formula & symmetry & system & method & remark & result \\
\hline
hydroxylated α-cristobalite SiO2(101) with 4.9 single silanols per nm² & - & reaction O-AlMe2* + O → O-AlMe(CH2)* + OH (hydrogen abstraction by a radical; following O-H* + AlMe3 → O-AlMe2* + CH4; the grafted Al is bonded to one O and one OH of the surface), 1.63 nm² surface cell & r2SCAN+rVV10 & not checked against measurements & activation barrier relative to the adsorbed state 0.04 eV; relative energy of the transition state (zero = separated reactants) -0.49 eV; energy barrier of the reverse surface reaction, from adsorbed products 0.24 eV; ΔE‡_overall, largest rise from any state to a subsequent one, desorption step included 0.42 eV \\
Br2 on Si(100)-(2×1) with each dimer atom capped by a single H & - & adsorbed as the whole molecule, 0.85 per square nanometre & ωB97M-V//r2SCAN+rVV10 & not checked against measurements; at best metastable, as a reacted form is lower in r2SCAN+rVV10 & adsorption energy E_ads (negative = exothermic) -0.21 eV \\
electron-induced heterolytic cleavage AsOF3 → AsF3⁺ + O⁻ in the gas phase & - & - & ωB97M-V//ωB97X-D3(BJ) & not checked against measurements; unsure, as CCSD(T) disagrees & 0 K thermochemical limit for the reaction 13.46 eV \\
reaction IrCp(CO)2(g) + 5 HCOOH(g) → Ir(s) + 12 CO(g) + 15/2 H2(g) & - & - & optB88-vdW//rev-vdW-DF2 & this method missed its lab check, putting depositions too far uphill & electronic energy of reaction 11.93 eV; reaction Gibbs energy at 200 °C with all gaseous species at partial pressures of 1 bar 0.87 eV; reaction Gibbs energy at 300 °C with all gaseous species at partial pressures of 1 bar -1.00 eV; reaction Gibbs energy at 400 °C with all gaseous species at partial pressures of 1 bar -2.88 eV \\
atomic I on W(110) & - & - & optB88-vdW//rev-vdW-DF2 & the same calculation in rev-vdW-DF2 missed its lab check on binding energies & free energy of adsorption with harmonic vibrational contributions at 200 °C and 10 Pa -2.55 eV; free energy of adsorption with harmonic vibrational contributions at 300 °C and 10 Pa -2.34 eV; free energy of adsorption with harmonic vibrational contributions at 400 °C and 10 Pa -2.13 eV \\
cyclo[C(CH2CH3)(O)CCHCHCH] adsorbed on Ru(10-15) & - & - & r2SCAN+rVV10//rev-vdW-DF2 & the same calculation in rev-vdW-DF2 missed its lab check & formation energy (gas-phase references: CH4, H2O, H2) 6.09 eV \\
non-crystalline Si3N4 with 4.3 surface NH2 and 4.3 surface NH per square nanometer & - & tetrakis(dimethylamido)molybdenum adsorbed on a full inhibitor layer of acetylacetone (enol) (bound by Hacac + NH2* → C5H7O2* + NH3; 3.4 per nm²), 1.16 nm² supercell & optB88-vdW//r2SCAN+rVV10 & not checked against measurements; one patch of a glass that a learned potential made; the slab has a lower form & ΔE_ads for the molecularly adsorbed state (negative = stable) -1.16 eV \\
gas-phase reaction NH2I → NH2 + I & - & - & a collision-limit estimate on CCSD(T)//PBE0-D3(BJ) & not checked against measurements & log10 of the upper-bound first-order rate constant (s⁻¹) in the high-pressure limit at 200 °C -3.6; log10 of the upper-bound first-order rate constant (s⁻¹) in the high-pressure limit at 300 °C -0.2; log10 of the upper-bound first-order rate constant (s⁻¹) in the high-pressure limit at 400 °C 2.2 \\
Gd,Ga-codoped polar orthorhombic (Pca2_1) ZrO2 with Gd on 6.25% and Ga on 6.25% of the cation sites and compensating vacancies on 3.12% of the O sites & - & no applied stress, one SQS realization with cell contents Zr28Gd2Ga2O62 & HSE06 on r2SCAN+rVV10 geometries & not checked against measurements; 4f levels left out & calculated electronic band gap (counting any defect levels) 5.11 eV \\
the gas-phase dissociative electron attachment e⁻ + CFClBrI → CFBrI⁻ + Cl & - & - & CCSD(T)//ωB97X-D3(BJ) & not checked against measurements & 0 K thermochemical limit for the reaction 0.68 eV \\
gas-phase fragmentation of the Si2H5(NiPr2)⁻ anion to NiPr2⁻ and neutral Si2H5 & - & parent molecule: (diisopropylamino)disilane & ωB97M-V//ωB97X-D3(BJ) & not checked against measurements; the ion is at best metastable & fragmentation energy at 0 K 2.29 eV \\
monoclinic HfO2 & P21/c & La on Hf's site, charge 0, spin 1/2, about C1 symmetry, nucleus: La with 7 O at 2.24 to 2.44 Å, part of the defect, 2.36 Å from the atom with the most spin & DD-PBE0 on HSE06 geometries & the isotropic part lacks core polarization & ¹³⁹La isotropic hyperfine coupling constant 128 MHz; axial component T of the ¹³⁹La A-tensor (A∥ = a_iso + 2T) 41.2 MHz \\
a free-standing (0001) film of 4 cation layers cut from wurtzite (P63mc) ZnO & - & 2×2 cell, with 2 × (F⁻ added on the positive face and H⁺ added on the negative face) per 36 Å² cell & PBEsol on r2SCAN+rVV10 geometries & not checked against measurements; sensitive to the arrangement of H & vacuum level difference between the polar faces (positive minus negative) 1.94 eV \\
splitting of adsorbed CH3CHC into adsorbed CH2CHC and one hydrogen adatom on the silicon-terminated (210) face of TiSi (axis lengths b < c < a) & - & - & harmonic transition-state theory on optB88-vdW//rev-vdW-DF2 & the same calculation in rev-vdW-DF2 missed its lab check on barriers & log10 of the rate constant of the forward reaction in s⁻¹ at 200 °C 7.8; log10 of the rate constant of the forward reaction in s⁻¹ at 300 °C 8.5; log10 of the rate constant of the forward reaction in s⁻¹ at 400 °C 9.1; log10 of the reverse reaction rate per site in s⁻¹ at unit coverages and 300 °C 9.1 \\
the reaction CH3C(O)O* + O* → CH2C(O)O* + OH* on Mo(111) & - & - & r2SCAN+rVV10//rev-vdW-DF2 & not checked against measurements & reaction energy relative to isolated adsorbed species, without coadsorbate interactions 0.22 eV \\
180°-twisted heterobilayer of SnSe2 atop ZrSe2 sliding from the stacking sequence AbC AcB to AbC BaC & - & site order bottom to top, uppercase = anion, coherently strained layers & HSE06-D3(BJ) on r2SCAN+rVV10 geometries & not checked against measurements & Δ(V_vac,top − V_vac,bottom) -87.6 mV; 2D ferroelectric polarization (half the magnitude of the out-of-plane dipole change per area on switching) 0.388 pC/m \\